Computed values

TlLaSnBr6 (P-31c)
functional: r2SCAN+rVV10 shifted to the HSE06 gap
onset of direct absorption at 1 per μm: 4.05 eV
onset of direct absorption at 10 per μm: 4.27 eV
direct absorption at 589 nm: 0.00 per μm

tetragonal EuRbSb (P4/nmm)
functional: DFT-HSE06
theoretical band gap: 1.60 eV

cubic Ni$_{4}$YLa (F$\bar{4}$3m)
functional: DFT-r2SCAN
remark: metallic, and in good metals electrons carry most of the heat
bulk over shear modulus: 2.91
longitudinal sound speed: 4.57 km/s
transverse sound speed: 2.22 km/s
mean sound speed: 2.49 km/s
Debye temperature: 297 K
minimum lattice thermal conductivity: 0.80 W/(m K)

monoclinic PdAc$_{4}$O$_{7}$ (C2/m)
functional: DFT-r2SCAN
nearest neighbours (Pd–O): 2.04 Å
nearest neighbours (Ac–O): 2.37 Å

Mg3PtSn (C2/m)
functional: DFT-r2SCAN
plasma frequency: 5.29 eV
rms Fermi velocity: 8.28 ×10⁵ m/s
resistivity times mean free path: 15.5 ×10⁻¹⁶ Ω m²
lowest plasma frequency: 3.68 eV
highest plasma frequency: 6.62 eV
resistivity times mean free path along best axis: 10.7 ×10⁻¹⁶ Ω m²

monoclinic TiMgBiO$_{5}$ (P2$_{1}$/c)
functional: DFT-r2SCAN
electrons per atom (filled shells, Bi 6s): 1.5
band centre from the Fermi level (filled shells, Bi 6s): -8.69 eV
electrons per atom (filled shells, Bi 6p): 1.2
band centre from the Fermi level (filled shells, Bi 6p): -4.61 eV
electrons per atom (filled shells, Ti 3d): 2.0
band centre from the Fermi level (filled shells, Ti 3d): -3.53 eV

tetragonal Cu$_{3}$NiHf$_{2}$ (P4mm)
functional: DFT-r2SCAN
interband ε2 (0.5 eV): 28
interband ε2 (0.75 eV): 20
interband ε2 (1 eV): 21
interband ε2 (1.25 eV): 17
interband ε2 (1.5 eV): 16
interband ε2 (2 eV): 19

monoclinic Ir$_{3}$Co$_{5}$ (C2/c)
functional: DFT-r2SCAN
elastic constant (C44): 108 GPa
elastic constant (C55): 138 GPa
elastic constant (C66): 107 GPa
elastic constant (C15): -20.4 GPa
elastic constant (C25): 5.8 GPa
elastic constant (C35): -3.4 GPa